Computed values

When a surface Hf atom (bonded to 4 O and 2 F, and to Cl of the adsorbate; 0.9 Å below the adsorbate-free surface's top heavy atom) beside reacted SiMe3Cl (split into C3H9Si (on O) and Cl (on Hf)) on fluorinated m-HfO2(001) with 7.6 bridging F/nm² (0.95 nm⁻² coverage) is calculated with r2SCAN ΔSCF on r2SCAN+rVV10 geometries (remark: its lab check passed, but had no case like this; one of several forms of this termination; the surface is metastable, as it has a lower form; other products may be lower; less sure for a transition metal in a compound), the ΔEB(Hf 4f7/2) relative to the substrate line is 0.50 eV, the initial-state contribution to the Hf 4f7/2 core-level shift relative to the substrate peak is 0.34 eV and the final-state (screening) contribution to the Hf 4f7/2 binding energy shift from the substrate line is 0.16 eV.
We ran HSE06 ΔSCF on r2SCAN+rVV10 geometries on a Hf atom (in H5HfO3Si; bonded to 3 O, and to 2 O of the surface) of the adsorbed product of the step Hf-O-H* + SiH3(NiPr2) → Hf-O-SiH3* + HNiPr2 (earlier: HfCl4 binds at O-H and loses Cl as HCl, then H2O replaces the grafted group's Cl with OH, releasing HCl (three times)) on hydroxylated α-cristobalite SiO2(101) (single silanols, 4.9 OH/nm²) (0.61 nm⁻² coverage) (remark: not checked against measurements; the product may have lower forms; less sure for a transition metal in a compound) and found that its ΔEB(Hf 4f7/2) relative to Hf bound to 4 Cl in HfCl4(g) is -1.49 eV.